Computed values

Crystal	Method	Mean atomic volume [Å3/atom]
half-Heusler TiIrAs	PBE	17.5